First-principles data

Compound & Space group & Theory & Spin polarisation of the current, negative for the minority spin [%] \\
\hline
intermetallic Y$_{3}$Al & P6$_{3}$/mmc & PBE & 0.0 \\